First-principles data

1. a-InGaO (In:Ga = 1:5), O atom (neighbours Ga at 1.87 Å (which has 4 O), Ga at 1.97 Å (4 O), In at 2.27 Å (5 O), In at 2.47 Å (6 O); 1.48 Å from the defect) at an O vacancy (charge +2; the missing O was bonded to 3 Ga; nearest metals Ga at 1.6 Å, Ga at 2.0 Å, Ga at 2.1 Å, In at 2.9 Å and Ga at 3.6 Å), broadened by 1 eV, energy scale aligned to the experimental peak of ZnO: LAK with a full core hole on r2SCAN geometries (remark: not checked against measurements; a learned potential made the glass) absolute height of the 1st of 3 peaks in the oxygen K-edge absorption spectrum 1.65 Mb, O K-edge XAS intensity at the top of peak 2 of 3 (as a cross section) 0.64 Mb, peak absorption cross section σ_peak at the oxygen K edge (3rd peak out of 3) 0.58 Mb
2. amorphous In-Ga-Zn oxide (In:Ga:Zn = 10:1:1), O atom (neighbours Zn at 1.91 Å (which has 4 O), In at 2.11 Å (6 O), In at 2.14 Å (6 O)), defect-free, quenched sample 6, 1 eV broadening, energy scale calibrated to ZnO's measured peak: LAK with a full core hole on r2SCAN geometries (remark: not checked against measurements; a learned potential made the glass) absolute height of the 1st of 3 peaks in the oxygen K-edge absorption spectrum 0.88 Mb, O K-edge XAS intensity at the top of peak 2 of 3 (as a cross section) 0.90 Mb, peak absorption cross section σ_peak at the oxygen K edge (3rd peak out of 3) 0.35 Mb
3. a-GaZnO (Ga:Zn = 1:2), O atom (of a hydroxyl; neighbours Ga at 1.92 Å (which has 4 O), Zn at 2.08 Å (4 O), Zn at 2.22 Å (5 O); H at 0.970 Å; 0.97 Å from the defect) at interstitial H (charge +1; as a hydroxyl; nearest metals Ga at 2.4 Å, Zn at 2.5 Å, Zn at 2.6 Å, Ga at 2.8 Å and Zn at 3.1 Å), broadened by 1 eV, energy scale aligned to the experimental peak of ZnO: LAK with a full core hole on r2SCAN geometries (remark: not checked against measurements; a learned potential made the glass) oxygen K-shell absorption cross-section σ at the spectrum's only peak 1.56 Mb
4. a-GaZnO (Ga:Zn = 1:5), O atom (neighbours Ga at 1.82 Å (which has 4 O), Zn at 1.99 Å (4 O), Zn at 2.07 Å (4 O), Zn at 2.10 Å (4 O)), quenched structure 5, no defects, broadening of 1 eV, energy axis shifted so the ZnO peak matches experiment: r2SCAN with a full core hole (remark: not checked against measurements; a learned potential made the glass) absolute height of the 1st of 3 peaks in the oxygen K-edge absorption spectrum 1.43 Mb, O K-edge XAS intensity at the top of peak 2 of 3 (as a cross section) 0.82 Mb, peak absorption cross section σ_peak at the oxygen K edge (3rd peak out of 3) 0.45 Mb
5. amorphous In-Ga oxide (In:Ga = 1:2), O atom (neighbours Ga at 1.87 Å (which has 4 O), Ga at 1.89 Å (4 O), Ga at 1.93 Å (4 O); 1.67 Å from the defect) at an O vacancy (charge +2; the missing O was bonded to 1 In and 2 Ga; nearest metals Ga at 2.0 Å, Ga at 2.1 Å, In at 2.2 Å, Ga at 3.3 Å and Ga at 3.5 Å), 1 eV broadening, energy scale calibrated to ZnO's measured peak: r2SCAN with half a core hole (remark: not checked against measurements; a learned potential made the glass) oxygen K-shell absorption cross-section σ at the spectrum's only peak 1.39 Mb
6. a-InGaO (In:Ga = 2:1), O atom (neighbours Ga at 1.80 Å (which has 4 O), In at 2.07 Å (5 O), In at 2.32 Å (5 O)), quenched structure 3, no defects, broadening of 1 eV, energy axis shifted so the ZnO peak matches experiment: r2SCAN with a full core hole (remark: not checked against measurements; a learned potential made the glass) absolute height of the 1st of 4 peaks in the oxygen K-edge absorption spectrum 0.81 Mb, O K-edge XAS intensity at the top of peak 2 of 4 (as a cross section) 0.79 Mb, peak absorption cross section σ_peak at the oxygen K edge (3rd peak out of 4) 0.84 Mb, O K-edge XAS intensity at the top of peak 4 of 4 (as a cross section) 0.45 Mb
7. a-InZnO (In:Zn = 5:1), O atom (neighbours In at 2.05 Å (which has 4 O), In at 2.07 Å (5 O), In at 2.11 Å (5 O); 2.75 Å from the defect) at an O vacancy (charge 0; the missing O was bonded to 3 In; nearest metals In at 1.9 Å, In at 2.5 Å, In at 2.5 Å, In at 3.1 Å and In at 3.3 Å), broadened by 1 eV, energy scale aligned to the experimental peak of ZnO: LAK with a full core hole on r2SCAN geometries (remark: not checked against measurements; a learned potential made the glass; it may ionize in a larger cell) absolute height of the 1st of 3 peaks in the oxygen K-edge absorption spectrum 0.77 Mb, O K-edge XAS intensity at the top of peak 2 of 3 (as a cross section) 0.89 Mb, peak absorption cross section σ_peak at the oxygen K edge (3rd peak out of 3) 0.56 Mb
8. a-InZnO (In:Zn = 1:2), O atom (neighbours Zn at 1.92 Å (which has 4 O), Zn at 1.93 Å (4 O), In at 2.25 Å (5 O), In at 2.58 Å (6 O)), quenched structure 4, no defects, broadening of 1 eV, energy axis shifted so the ZnO peak matches experiment: r2SCAN with a full core hole (remark: not checked against measurements; a learned potential made the glass) absolute height of the 1st of 3 peaks in the oxygen K-edge absorption spectrum 0.88 Mb, O K-edge XAS intensity at the top of peak 2 of 3 (as a cross section) 0.52 Mb, peak absorption cross section σ_peak at the oxygen K edge (3rd peak out of 3) 0.50 Mb
9. low-density a-InGaZnO4 (ρ = 5.53 g/cm³), O atom (neighbours Ga at 1.88 Å (which has 4 O), Ga at 1.91 Å (4 O), Zn at 2.06 Å (4 O), Zn at 2.40 Å (4 O); 2.29 Å from the defect) at an O vacancy (charge 0; the missing O was bonded to 1 In, 1 Ga and 1 Zn; nearest metals Zn at 2.2 Å, In at 2.2 Å, Ga at 2.6 Å, Zn at 3.2 Å and Zn at 3.3 Å), broadened by 1 eV, energy scale aligned to the experimental peak of ZnO: LAK with a full core hole on r2SCAN geometries (remark: not checked against measurements; a learned potential made the glass; it may ionize in a larger cell) absolute height of the 1st of 2 peaks in the oxygen K-edge absorption spectrum 1.47 Mb, O K-edge XAS intensity at the top of peak 2 of 2 (as a cross section) 0.38 Mb
10. a-GaZnO (Ga:Zn = 2:1), O atom (neighbours Ga at 1.82 Å (which has 4 O), Ga at 1.94 Å (4 O), Ga at 1.95 Å (4 O); 1.69 Å from the defect) at an O vacancy (charge +2; the missing O was bonded to 2 Ga and 1 Zn; nearest metals Ga at 1.9 Å, Ga at 2.1 Å, Zn at 2.5 Å, Ga at 3.4 Å and Ga at 3.5 Å), broadened by 1 eV, energy scale aligned to the experimental peak of ZnO: r2SCAN with half a core hole (remark: not checked against measurements; a learned potential made the glass) absolute height of the 1st of 2 peaks in the oxygen K-edge absorption spectrum 1.56 Mb, O K-edge XAS intensity at the top of peak 2 of 2 (as a cross section) 0.67 Mb
11. amorphous In-Ga-Zn oxide (In:Ga:Zn = 1:3:6), O atom (of a hydroxyl; neighbours Zn at 1.99 Å (which has 4 O), Zn at 2.01 Å (4 O), Zn at 2.04 Å (4 O); H at 0.971 Å; 0.97 Å from the defect) at interstitial H (charge +1; as a hydroxyl; nearest metals Zn at 2.5 Å, Zn at 2.5 Å, Zn at 2.6 Å, Ga at 3.1 Å and In at 3.6 Å), 1 eV broadening, energy scale calibrated to ZnO's measured peak: r2SCAN with half a core hole (remark: not checked against measurements; a learned potential made the glass; includes a lasting rearrangement of the glass) oxygen K-shell absorption cross-section σ at the spectrum's only peak 1.49 Mb
12. amorphous multicomponent oxide with In, Ga and Zn cations in a mole ratio of 2:1:3, O atom (neighbours Zn at 1.92 Å (which has 4 O), Zn at 2.02 Å (4 O), In at 2.16 Å (5 O), Zn at 2.16 Å (4 O); 2.25 Å from the defect) at an O vacancy (charge 0; the missing O was bonded to 3 In and 1 Zn; nearest metals In at 1.9 Å, Zn at 2.3 Å, In at 2.4 Å, In at 2.5 Å and Zn at 2.8 Å), broadened by 1 eV, energy scale aligned to the experimental peak of ZnO: r2SCAN with a full core hole (remark: not checked against measurements; a learned potential made the glass; it may ionize in a larger cell) absolute height of the 1st of 3 peaks in the oxygen K-edge absorption spectrum 0.85 Mb, O K-edge XAS intensity at the top of peak 2 of 3 (as a cross section) 0.77 Mb, peak absorption cross section σ_peak at the oxygen K edge (3rd peak out of 3) 0.99 Mb